Simulation summary

Calculations on Si_C at the Si core of the 90° Shockley partial dislocation in silicon carbide [F-43m] (Burgers vector 1/6⟨112⟩, line along ⟨110⟩, glide plane (111), core structure: glide set, with the double-period reconstruction, one defect per 12.3 Å of line) with r2SCAN yield a Si nearest-neighbour distance at the dislocation core (q = 0) of 2.19 angstrom, a q_Löwdin(Si) at the dislocation core, defect charge q = 0 of -0.23 e, a distance of the lowest-energy site from the dislocation core centre, charge state 0 of 3.1 angstrom and an excess Voronoi volume, in the undecorated dislocation core, of the lowest-energy site for defect charge 0 of 11.9 %.

With HSE06, we obtain for B on Ga's site next to Ga on As's site in zinc-blende GaAs [F-43m] (charge +1, spin 1/2, about Cs symmetry, nucleus: As with 4 Ga at 2.44 to 2.47 Å, 4.04 Å from the atom with the most spin, mean of 2 alike) (remark: probably depends on the cell's size) a C_Q(⁷⁵As) of 19.8 MHz, an asymmetry parameter η of 0.48, a net unpaired spin inside the atomic Voronoi polyhedron of 0.069 electrons, a s-orbital spin population in the atom's PAW sphere of 0.002 electrons, a spin-up minus spin-down p occupation in the atom's PAW sphere of 0.038 electrons and an integrated d spin density inside the atomic PAW sphere of 0.001 electrons.